{"compound": "a-Si₃N₄ (NH₂ areal density = 4.3 nm⁻², NH areal density = 4.3 nm⁻²)", "system": "etch step (*N)2(*NH)Si(NH2) + HF(g) → (*N)2(*NH)SiF + NH3(g) (HF replacing NH2, with a neighbouring group of the surface as the proton's relay), Si site with initial Si-N bond lengths of 1.71, 1.71, 1.81 and 1.85 Å, cleavage of the 1.71 Å bond, 1.16 nm² surface cell", "method": "r²SCAN+rVV10", "remark": "not checked against measurements; a proton is already shared or passed in the adsorbed state; one patch of a glass that a learned potential made; one site of one small amorphous model; the surface is metastable, as it has a lower form", "adsorption energy before reaction (negative if bound) [eV]": -0.93}
{"compound": "unpassivated GaP(110) surface", "system": "etch step *Ga + *PH2 + HCl(g) → *Ga-Cl + PH3(g) (HCl turning PH2 into PH3; once the site has reacted with 2 HCl), surface unit cell of 1.25 nm²", "method": "RPBE//r²SCAN+rVV10", "remark": "not checked against measurements", "adsorption energy before reaction (negative if bound) [eV]": 0.14, "reaction energy (from the separated reactants to the separated products) [eV]": 0.19, "reaction energy (from the separated reactants to the separated products, at the best site found) [eV]": -0.85, "reaction energy (from the separated reactants to the adsorbed products, before desorption) [eV]": 0.15}
{"compound": "amorphous InGaZnO₄ with a surface OH density of 6.9 nm⁻²", "system": "reaction O-H* + In(NMe2)3 → O-In(NMe2)2* + HNMe2 (first ligand exchange), 1.16 nm² surface cell", "method": "r²SCAN+rVV10", "remark": "not checked against measurements; one patch of a glass that a learned potential made", "adsorption energy before reaction (negative if bound) [eV]": -3.48, "reaction energy (from the separated reactants to the separated products) [eV]": -2.08, "reaction energy (from the separated reactants to the separated products, at the best site found) [eV]": -2.69, "reaction energy (from the separated reactants to the adsorbed products, before desorption) [eV]": -2.90, "desorption energy of the gaseous product [eV]": 0.82}
{"compound": "(100) silicon with a 2×1 dimer reconstruction and every dimer atom singly H-terminated", "system": "etch step (*Si)2(*SiH)Si• + SF6(g) → (*Si)2(*SiH)SiF + SF5(g) (the dangling bond taking F from SF6), 1.18 nm² supercell", "method": "r²SCAN+rVV10", "remark": "not checked against measurements", "adsorption energy before reaction (negative if bound) [eV]": -0.24, "reaction energy (from the separated reactants to the separated products) [eV]": -1.52, "reaction energy (from the separated reactants to the adsorbed products, before desorption) [eV]": -1.81, "desorption energy of the gaseous product [eV]": 0.29}
{"compound": "fluorinated β-Ga₂O₃ (010) surface with an F coverage of 11.6 nm⁻²", "system": "ligand transfer F* + Htfac → tfac* + HF (tfac = trifluoroacetylacetonate), which hands tfac to a top Ga atom (originally bonded to 3 F and 2 O), surface unit cell of 1.37 nm²", "method": "rev-vdW-DF2//r²SCAN+rVV10", "remark": "not checked against measurements; the surface is metastable, as it has a lower form", "adsorption energy before reaction (negative if bound) [eV]": -1.42, "reaction energy (from the separated reactants to the separated products) [eV]": -0.45, "reaction energy (from the separated reactants to the separated products, in the surface's lowest form found) [eV]": -0.59}
{"compound": "Ge(110), with one F on each top Ge atom", "system": "etch step (*Ge)(*GeF)2GeF + HCl(g) → (*Ge)(*GeF)GeClF + *GeHF (HCl breaking the Ge-Ge chain bond), 1.36 nm² cell", "method": "HSE06-D3(BJ)//r²SCAN+rVV10 with a ωB97M-V cluster correction", "remark": "not checked against measurements", "adsorption energy before reaction (negative if bound) [eV]": -0.30, "reaction energy (from the separated reactants to the product) [eV]": 0.48}
{"compound": "α-cristobalite SiO₂(101) surface with a single-silanol density of 4.9 nm⁻²", "system": "reaction O-SbCl2* + H2S → O-SbCl(SH)* + HCl (co-reactant's ligand exchange; following O-H* + SbCl3 → O-SbCl2* + HCl; the grafted Sb is bonded to one O of the surface), surface cell area 1.63 nm²", "method": "HSE06-D3(BJ)//r²SCAN+rVV10", "remark": "not checked against measurements", "adsorption energy before reaction (negative if bound) [eV]": -0.50, "reaction energy (from the separated reactants to the separated products) [eV]": 0.28, "reaction energy (from the separated reactants to the separated products, at the best site found) [eV]": 0.18, "reaction energy (from the separated reactants to the adsorbed products, before desorption) [eV]": -0.02, "desorption energy of the gaseous product [eV]": 0.30}
{"compound": "bare AlN(10-10)", "system": "etch step SF6(g) → 3 F (each on 1 Al) + SF3 (on 1 N) (SF6 breaking its S-F bond), 0.93 nm² cell", "method": "rev-vdW-DF2//r²SCAN+rVV10", "remark": "not checked against measurements", "adsorption energy before reaction (negative if bound) [eV]": -0.31, "reaction energy (from the separated reactants to the product) [eV]": -5.61}